Simulation summary

DFT (PBE) run on tetragonal In1 Mg1 P2 Rb1 (P-4m2) finished: theoretical smallest direct gap = 0.868 eV
vdW-DF-cx run on orthorhombic Mg1 O3 Zn2 (Imm2) finished: hole mass (harmonic mean over directions) = 0.669 m_e
DFT (LDA) run on HfVS4, sheet, -0.8% uniaxial strain in its plane, at right angles to a shortest lattice vector finished: density of states within about 0.2 eV of the Fermi level = 0.563 states/eV per atom, spin polarisation near the Fermi level = 48.19 %, largest spin moment on one atom = 0.737 μB
DFT (PBEsol) run on rhombohedral Al2 Ga1 In1 Se6 (R3), +2.25% shear deformation between [0001] and [1-100] finished: mean distance to the nearest neighbour = 2.540 Å, shortest distance from Al to its first shell of neighbours = 2.516 Å, longest distance from Al to its first shell of neighbours = 2.648 Å
DFT (PBE) run on NbTi3Si2Ge2 (Pmmm), +1.5% uniaxial strain along [010] (remark: doubtful: the k-mesh, or the interpolation on it, may be too coarse) finished: density of states within about 0.2 eV of the Fermi level = 0.604 states/eV per atom
DFT (LDA) run on rhombohedral Pt1 Te1 (R-3m), ε_biax = +2% in the (0001) plane finished: density of states within about 0.2 eV of the Fermi level = 0.504 states/eV per atom, mean Fermi velocity = 7.707 10⁵ m/s, energy relative to the unstrained cell = 8.720 meV/atom, mean in-plane stress, positive in tension = 3.145 GPa
optB88-vdW run on trigonal Pb3 Se1 Te2 (P-3m1) finished: volume = 33.3 Å³/atom
rVV10 run on trigonal Cl6 Mo1 V1 (P-31m), ε_biax = -2% in the (10-10) plane finished: volume = 22.9 Å³/atom
DFT (PBEsol) run on trigonal Hf1 S1 Se1 (P3m1) (remark: doubtful: it includes the strain energy of another functional's geometry) finished: energy of formation = -1.47 eV/atom
PBEsol+U run on TiVO4 (Cm), +2.4% biaxial strain in the (010) plane, other dimensions held finished: largest spin moment on one atom = 1.051 μB
DFT (r2SCAN) run on hexagonal Ge1 O4 Si1 (P63), under 12 GPa finished: hole mass (harmonic mean over directions) = 1.820 m_e
DFT (PBEsol) run on HfZrSeS3O2, sheet, +1% biaxial strain in its plane finished: hole mass (harmonic mean over directions) = 0.370 m_e, energy relative to the unstrained cell = 1.790 meV/atom, mean in-plane stress, positive in tension = 1.294 N/m